Simulation summary

Sr3(BO3)As (P63/mmc) / r²SCAN / root-mean-square displacement of Sr along one axis at 0 K 0.042 Å / root-mean-square displacement of B along one axis at 0 K 0.053 Å / root-mean-square displacement of As along one axis at 0 K 0.045 Å / root-mean-square displacement of O along one axis at 0 K 0.060 Å
Cs3(HSeO4)(SeO4) (P21/m) / r²SCAN / root-mean-square displacement of Cs along one axis at 0 K 0.049 Å / root-mean-square displacement of H along one axis at 0 K 0.127 Å / root-mean-square displacement of Se along one axis at 0 K 0.045 Å / root-mean-square displacement of O along one axis at 0 K 0.075 Å
BaPtH4 (Immm) / r²SCAN / root-mean-square displacement of Ba along one axis at 0 K 0.042 Å / root-mean-square displacement of Pt along one axis at 0 K 0.037 Å / root-mean-square displacement of H along one axis at 0 K 0.146 Å
Lu2Sn2O7 (Fd-3m) / r²SCAN / root-mean-square displacement of Lu along one axis at 0 K 0.033 Å / root-mean-square displacement of Sn along one axis at 0 K 0.028 Å / root-mean-square displacement of O along one axis at 0 K 0.055 Å
MgNiO2 (I41/amd) / r²SCAN+U / root-mean-square displacement of Mg along one axis at 0 K 0.047 Å / root-mean-square displacement of Ni along one axis at 0 K 0.037 Å / root-mean-square displacement of O along one axis at 0 K 0.051 Å
Li6WN4 (P42/nmc) / r²SCAN / root-mean-square displacement of Li along one axis at 0 K 0.079 Å / root-mean-square displacement of W along one axis at 0 K 0.026 Å / root-mean-square displacement of N along one axis at 0 K 0.055 Å
CaMgB14 (Imma) / r²SCAN / root-mean-square displacement of Ca along one axis at 0 K 0.047 Å / root-mean-square displacement of Mg along one axis at 0 K 0.050 Å / root-mean-square displacement of B along one axis at 0 K 0.050 Å
Mg2CoIr5B2 (P4/mbm) / r²SCAN / root-mean-square displacement of Mg along one axis at 0 K 0.054 Å / root-mean-square displacement of Co along one axis at 0 K 0.038 Å / root-mean-square displacement of Ir along one axis at 0 K 0.028 Å / root-mean-square displacement of B along one axis at 0 K 0.057 Å
LiYSiO4 (P21/c) / r²SCAN / root-mean-square displacement of Li along one axis at 0 K 0.083 Å / root-mean-square displacement of Y along one axis at 0 K 0.035 Å / root-mean-square displacement of Si along one axis at 0 K 0.041 Å / root-mean-square displacement of O along one axis at 0 K 0.055 Å
CsEuBr3 (Pnma) / r²SCAN+rVV10 / root-mean-square displacement of Cs along one axis at 0 K 0.058 Å / root-mean-square displacement of Eu along one axis at 0 K 0.042 Å / root-mean-square displacement of Br along one axis at 0 K 0.062 Å
Lu2Cu2O5 (Pna21) / r²SCAN / root-mean-square displacement of Lu along one axis at 0 K 0.030 Å / root-mean-square displacement of Cu along one axis at 0 K 0.041 Å / root-mean-square displacement of O along one axis at 0 K 0.054 Å
SrCu3Ru4O12 (Im-3) / r²SCAN / root-mean-square displacement of Sr along one axis at 0 K 0.037 Å / root-mean-square displacement of Cu along one axis at 0 K 0.037 Å / root-mean-square displacement of Ru along one axis at 0 K 0.029 Å / root-mean-square displacement of O along one axis at 0 K 0.053 Å
KScSeS (R3m) / r²SCAN / root-mean-square displacement of K along one axis at 0 K 0.060 Å / root-mean-square displacement of Sc along one axis at 0 K 0.048 Å / root-mean-square displacement of Se along one axis at 0 K 0.042 Å / root-mean-square displacement of S along one axis at 0 K 0.052 Å
SmBi2O4I (P4/mmm) / r²SCAN / root-mean-square displacement of Sm along one axis at 0 K 0.032 Å / root-mean-square displacement of Bi along one axis at 0 K 0.030 Å / root-mean-square displacement of O along one axis at 0 K 0.057 Å / root-mean-square displacement of I along one axis at 0 K 0.045 Å
Ni4B3 (C2/c) / r²SCAN / root-mean-square displacement of Ni along one axis at 0 K 0.039 Å / root-mean-square displacement of B along one axis at 0 K 0.058 Å
C8H14O12Sr2 (P21/c) / r²SCAN+rVV10 / root-mean-square displacement of Sr along one axis at 0 K 0.043 Å / root-mean-square displacement of H along one axis at 0 K 0.139 Å / root-mean-square displacement of C along one axis at 0 K 0.057 Å / root-mean-square displacement of O along one axis at 0 K 0.072 Å
monoclinic Y2WO6 / r²SCAN / root-mean-square displacement of Y along one axis at 0 K 0.035 Å / root-mean-square displacement of W along one axis at 0 K 0.026 Å / root-mean-square displacement of O along one axis at 0 K 0.054 Å
MgCoGe (P4/nmm) / r²SCAN / root-mean-square displacement of Mg along one axis at 0 K 0.057 Å / root-mean-square displacement of Co along one axis at 0 K 0.040 Å / root-mean-square displacement of Ge along one axis at 0 K 0.039 Å
BaNd2Sc2O7 (P42/mnm) / r²SCAN / root-mean-square displacement of Ba along one axis at 0 K 0.037 Å / root-mean-square displacement of Nd along one axis at 0 K 0.031 Å / root-mean-square displacement of Sc along one axis at 0 K 0.039 Å / root-mean-square displacement of O along one axis at 0 K 0.059 Å
Ba2FeInO5 (Imma) / r²SCAN+U / root-mean-square displacement of Ba along one axis at 0 K 0.037 Å / root-mean-square displacement of Fe along one axis at 0 K 0.038 Å / root-mean-square displacement of In along one axis at 0 K 0.033 Å / root-mean-square displacement of O along one axis at 0 K 0.064 Å
matlockite-type PbBrF / r²SCAN / root-mean-square displacement of Pb along one axis at 0 K 0.041 Å / root-mean-square displacement of Br along one axis at 0 K 0.051 Å / root-mean-square displacement of F along one axis at 0 K 0.069 Å
LiCa3RuO6 (R-3c) / r²SCAN / root-mean-square displacement of Li along one axis at 0 K 0.097 Å / root-mean-square displacement of Ca along one axis at 0 K 0.047 Å / root-mean-square displacement of Ru along one axis at 0 K 0.031 Å / root-mean-square displacement of O along one axis at 0 K 0.059 Å
Mo6Co7 mu phase / r²SCAN / root-mean-square displacement of Mo along one axis at 0 K 0.036 Å / root-mean-square displacement of Co along one axis at 0 K 0.039 Å
Sc2Al (P63/mmc) / r²SCAN / root-mean-square displacement of Sc along one axis at 0 K 0.051 Å / root-mean-square displacement of Al along one axis at 0 K 0.056 Å
Ca3Se2S (P-3m1) / r²SCAN+rVV10 / root-mean-square displacement of Ca along one axis at 0 K 0.051 Å / root-mean-square displacement of Se along one axis at 0 K 0.042 Å / root-mean-square displacement of S along one axis at 0 K 0.052 Å
elpasolite Rb2NaFeF6 / r²SCAN+U / root-mean-square displacement of Rb along one axis at 0 K 0.049 Å / root-mean-square displacement of Na along one axis at 0 K 0.061 Å / root-mean-square displacement of Fe along one axis at 0 K 0.041 Å / root-mean-square displacement of F along one axis at 0 K 0.069 Å
Ca2NiPtO6 (P21/c) / r²SCAN+U / root-mean-square displacement of Ca along one axis at 0 K 0.049 Å / root-mean-square displacement of Ni along one axis at 0 K 0.039 Å / root-mean-square displacement of Pt along one axis at 0 K 0.027 Å / root-mean-square displacement of O along one axis at 0 K 0.058 Å
BaCaCdSb2 (Cmc21) / r²SCAN+rVV10 / root-mean-square displacement of Ba along one axis at 0 K 0.042 Å / root-mean-square displacement of Ca along one axis at 0 K 0.054 Å / root-mean-square displacement of Cd along one axis at 0 K 0.044 Å / root-mean-square displacement of Sb along one axis at 0 K 0.040 Å
MnCoRhGa (F-43m) / r²SCAN / root-mean-square displacement of Mn along one axis at 0 K 0.040 Å / root-mean-square displacement of Co along one axis at 0 K 0.041 Å / root-mean-square displacement of Rh along one axis at 0 K 0.034 Å / root-mean-square displacement of Ga along one axis at 0 K 0.039 Å
lanarkite-type Pb2O(SeO4) / r²SCAN / root-mean-square displacement of Pb along one axis at 0 K 0.037 Å / root-mean-square displacement of Se along one axis at 0 K 0.042 Å / root-mean-square displacement of O along one axis at 0 K 0.073 Å
In(TeO3)Cl (P21/c) / r²SCAN+rVV10 / root-mean-square displacement of In along one axis at 0 K 0.037 Å / root-mean-square displacement of Te along one axis at 0 K 0.034 Å / root-mean-square displacement of Cl along one axis at 0 K 0.058 Å / root-mean-square displacement of O along one axis at 0 K 0.060 Å
Mg3V2O8 (Cmce) / r²SCAN / root-mean-square displacement of Mg along one axis at 0 K 0.051 Å / root-mean-square displacement of V along one axis at 0 K 0.036 Å / root-mean-square displacement of O along one axis at 0 K 0.055 Å